Computed values

r²SCAN predicts that monoclinic Pd8Au2Al intermetallic (C2/m, monoclinic) has an intrinsic resistivity at 300 K of 13.7 μΩ cm.
r²SCAN predicts that HfTi2P (Cmcm) has an intrinsic resistivity at 300 K of 41.1 μΩ cm.